Calculated properties

* beta-Si3N4, P replacing Si next to Mg replacing Si (P_Si–Mg_Si), charge 0, spin 1/2, about C1 symmetry, nucleus: N with 3 Si at 1.74 to 1.77 Å, 2.81 Å from the atom with the most spin: HSE06 isotropic ¹⁴N hyperfine coupling a 7.33 MHz, axial ¹⁴N hyperfine coupling b (A∥ = a + 2b) 5.93 MHz, quadrupole coupling eQVzz/h of ¹⁴N -1.34 MHz, field-gradient asymmetry η 0.10, net spin on the atom (in its Voronoi cell) 0.103 electrons, net s spin on the atom (in its PAW sphere) 0.004 electrons
* wurtzite GaN, Zn replacing Ga next to In replacing Ga (Zn_Ga–In_Ga), charge 0, spin 1/2, about Cs symmetry, nucleus: N with 3 Ga at 1.94 to 1.95 Å and 1 Zn at 2.13 Å, with the most spin: r²SCAN on HSE06 geometries (remark: in a test radical the isotropic part was over 25% off the all-electron value) isotropic ¹⁴N hyperfine coupling a 20.5 MHz, axial ¹⁴N hyperfine coupling b (A∥ = a + 2b) 14.1 MHz
* w-AlN, Li replacing Al next to C replacing N (Li_Al–C_N), charge 0, spin 1/2, about Cs symmetry, nucleus: N with 4 Al at 1.88 to 1.92 Å, 3.3 Å from the atom with the most spin, mean of 2 alike: r²SCAN on HSE06 geometries (remark: this charge is never the stable one; in a test radical the isotropic part was over 25% off the all-electron value) isotropic ¹⁴N hyperfine coupling a 5.10 MHz, axial ¹⁴N hyperfine coupling b (A∥ = a + 2b) 1.94 MHz
* BN [F-43m], Mn replacing B (Mn_B), charge 0, spin 2, about D2d symmetry, nucleus: N with 3 B at 1.50 to 1.54 Å and 1 Mn at 1.81 Å, 1.81 Å from the atom with the most spin, mean of 4 alike: r²SCAN on HSE06 geometries (remark: the ground state is unsure; in a test radical the isotropic part was over 25% off the all-electron value) isotropic ¹⁴N hyperfine coupling a 0.17 MHz, axial ¹⁴N hyperfine coupling b (A∥ = a + 2b) 0.90 MHz